1. corundum-type Ta2Mg4O9, (0001)-plane biaxial strain: +0.75%: DFT (r2SCAN) average electron effective mass 1.16 m0
2. In4Ga2Se5S [P3m1]: rev-vdW-DF2 (remark: doubtful: the gap is so narrow that the bands may be inverted) average electron effective mass 0.06 m0
3. C9H9ClO3 [#4]: r2SCAN+D3(BJ) (remark: doubtful) average electron effective mass 6.63 m0
4. GaS [#166]: rSCAN (remark: doubtful) average electron effective mass 0.54 m0
5. HfCdF6 [#148]: vdW-DF-cx average electron effective mass 0.57 m0
6. CdAg2SiSSe3 [#8]: WC average electron effective mass 0.09 m0
7. PbFCl-type LaSF, (001)-plane biaxial strain: +1%: mBJ average electron effective mass 0.76 m0
8. Pb2BiNaO6 [#99]: DFT-PBEsol average electron effective mass 0.29 m0
9. LuLiO2 [#141]: DFT (r2SCAN) average electron effective mass 0.44 m0
10. AuTlSe [#63]: DFT-PBEsol average electron effective mass 0.21 m0
11. MnCuO2 [#2], (001)-plane biaxial strain: +1%: DFT (r2SCAN) average electron effective mass 1.04 m0
12. tetragonal WO3 [#130], under uniaxial strain of +3.6% in the [100] direction: DFT-PBEsol (remark: doubtful) average electron effective mass 0.23 m0; vs experiment: unstrained WO3 (P21/c): electron mass = 0.9 m_e (298 K, approximate value)
13. Al7N3Sb2As2 [#1]: DFT (r2SCAN) (remark: doubtful) average electron effective mass 0.35 m0
14. BeTe [F-43m], +1.6% biaxial strain in the (111) plane, other dimensions held: mBJ average electron effective mass 0.41 m0
15. ordered CdMo0.5W0.5O4 [#82]: TPSS average electron effective mass 0.83 m0
16. C2H4N2S2 [#14]: HSE06+D3(BJ) average electron effective mass 1.09 m0
17. CaSe2 [#33]: DFT-PBEsol average electron effective mass 0.43 m0
18. CdSiO3 [#14]: PBEsol+D3 average electron effective mass 0.37 m0
19. AuYO2 [#194], +3% [11-20] uniaxial strain, lateral dimensions fixed: SCAN average electron effective mass 0.42 m0
20. TaKO3 [#221]: DFT (r2SCAN) average electron effective mass 0.42 m0; vs experiment: electron mass = 0.8 m_e (perovskite, density-of-states, Seebeck coefficient)
21. SrCu2O2 [I41/amd], -1.5% biaxial strain in the (100) plane: DFT-PBEsol average electron effective mass 0.28 m0
22. NaHCl2 [#58], +4.5% [010] uniaxial strain, lateral dimensions fixed: TASK (remark: doubtful) average electron effective mass 2.03 m0
23. CoLiCs2C6N6 [#225]: hybrid DFT (HSE06) (remark: doubtful) average electron effective mass 4.35 m0
24. beta-SnSe, (001)-plane biaxial strain: -3%: r2SCAN+rVV10 (remark: doubtful: the gap is so narrow that the bands may be inverted) average electron effective mass 0.17 m0